We ran GGA-PBEsol on As2 Cu2 Ti1 [P-3m1] (at the lattice parameters of Cu2HfAs2) and found that its density of electronic states g(E) within roughly 0.2 eV on either side of the Fermi level is 0.302 states/eV per atom.
We ran MS-B86bl on Pd1 Ta1 [P4/nmm] (+1.6% uniaxial strain parallel to [100]) and found that its density of electronic states g(E) within roughly 0.2 eV on either side of the Fermi level is 0.523 states/eV per atom, its mean carrier speed at the Fermi energy is 4.636 10⁵ m/s, its strain energy Es is 1.487 meV per atom and its uniaxial stress (+ tensile, − compressive) is 1.734 GPa.
We ran GGA-PBEsol on Ca1 Ge1 [Cmcm] (under biaxial strain of -1.5% in the (001) plane) and found that its density of electronic states g(E) within roughly 0.2 eV on either side of the Fermi level is 0.447 states/eV per atom, its mean carrier speed at the Fermi energy is 3.845 10⁵ m/s, its strain energy Es is 3.786 meV per atom and its average in-plane normal stress (+ tensile, − compressive) is -1.749 GPa.
We ran DFT-LDA on B2 VRu and found that its density of electronic states g(E) within roughly 0.2 eV on either side of the Fermi level is 1.648 states/eV per atom and its mean carrier speed at the Fermi energy is 2.978 10⁵ m/s.
We ran r²SCAN on CuPdIn [C2/m] (on the lattice of PtPdIn) and found that its density of electronic states g(E) within roughly 0.2 eV on either side of the Fermi level is 0.374 states/eV per atom, its unscreened plasma energy averaged over polarisation directions is 7.409 eV and its orientation-averaged ρλ product is 8.944 10⁻¹⁶ Ω m².
We ran WC on Sc2 Te1 [I4/mmm] and found that its density of electronic states g(E) within roughly 0.2 eV on either side of the Fermi level is 0.978 states/eV per atom.
When Ge4 Pb1 [R3m] is calculated with AM05, the density of electronic states g(E) within roughly 0.2 eV on either side of the Fermi level is 0.103 states/eV per atom.
When Pd1 Pt1 Ru1 Ta1 [Pmmm] is calculated with r²SCAN, the density of electronic states g(E) within roughly 0.2 eV on either side of the Fermi level is 0.634 states/eV per atom and the mean carrier speed at the Fermi energy is 3.570 10⁵ m/s.